At the r²SCAN level, CuZn2AlSe4 (space group I-42m) (at 600 K) shows a phononic part of the thermal conductivity for heat flow along the crystallographic a axis of 3.6 W/(m·K), a κ_lat (b axis) of 3.6 W/(m·K) and a κ_L along c of 3.8 W/(m·K).

At the r²SCAN level, Rb2WO4 (space group C2/m, No. 12) shows an ε(0) of 6.2.

At the r²SCAN level, BaTaSbO6 (space group P-31c, No. 163) shows a root mean square atomic displacement (O, ∥ c, 298 K) of 0.103 Å and a root mean square atomic displacement (O, ⊥ c, 298 K) of 0.099 Å.

At the r²SCAN level, C15 YFe2 (space group Fd-3m) shows an average on-site harmonic force constant for yttrium of 117 N/m and an average on-site harmonic force constant for iron of 92 N/m.

According to r²SCAN, KH2PO2 (space group C2/c, No. 15) has an ω_max of 2376 cm⁻¹, a highest Γ-point LO phonon wavenumber of 2376 cm⁻¹, an average phonon wavenumber of 695 cm⁻¹, an equivalent Debye temperature for the first phonon frequency moment of 1333 K, a maximum phonon gap of 1092 cm⁻¹ and a zero-point vibrational energy (ZPVE) of 129.2 meV atom⁻¹.

According to r²SCAN, CrAu4 (space group I4/m) has a percentage change in lattice constant a for a volume change of 1% of 0.32 and a relative change in cell parameter c (%) for a relative volume change of 1% of 0.36.

According to r2SCAN + SOC, conduction-band electrons in Sb8Se9S3 (space group P-1, No. 2) (remark: The undoped crystal's own electrons and holes change the coefficient by 10 μV/K or more up to 10¹⁸ per cm³ at 900 K, and the second set's often at heavier doping and lower temperature too. Those values hang on the gap, and on giving electrons and holes the same relaxation time. r2SCAN usually makes a gap too narrow. In the DFT code and without spin-orbit coupling, HSE06 gives these bands a gap of 1.48 eV) has a (PF/τ)_max (300 K) of 8.7 ×10¹⁰ W/(m K² s), a (PF/τ)_max (600 K) of 18 ×10¹⁰ W/(m K² s) and a (PF/τ)_max (900 K) of 25 ×10¹⁰ W/(m K² s).

At the PBEsol + SOC level, TaV4W (space group F-43m, No. 216) shows a Drude plasma energy of 3.5 eV, an RMS Fermi speed of 0.49 ×10⁶ m/s, a ħω_ln of 27 meV, a ħω̄_2 of 31 meV, a λ⟨ω²⟩ of 140 meV² and an energy below which phonons contribute 50% of the EPC constant λ of 31 meV.

According to r2SCAN + SOC, Ni2In-type CaH2 (space group P6_3/mmc, No. 194) has a n_i at 600 K of 1.1e+15 per cm³ and a n_i at 900 K of 7.4e+16 per cm³.

At the r2SCAN+U level, NiAl2GeO6 (space group R3, No. 146) shows a Ni RMS displacement per axis at 298 K of 0.057 Å, an Al RMS displacement per axis at 298 K of 0.057 Å, a Ge RMS displacement per axis at 298 K of 0.050 Å and an O RMS displacement per axis at 298 K of 0.060 Å.

According to r²SCAN, PrTaO4 (space group P2_1/c, No. 14) (at T = 600 K) has an a-axis lattice thermal conductivity of a single 100 nm grain of 1.3 W/(m·K), a lattice contribution to the thermal conductivity along b within one grain of size 100 nm of 1.6 W/(m·K) and a lattice thermal conductivity along the c axis within a single 100 nm grain of 2.3 W/(m·K).

According to r²SCAN, BaMn2AsP (space group I4mm, No. 107) (at T = 300 K) has a frequency ω at which the normalized cumulative κ_L reaches 50% of 60 cm⁻¹ and a frequency ω at which the normalized cumulative κ_L reaches 90% of 151 cm⁻¹.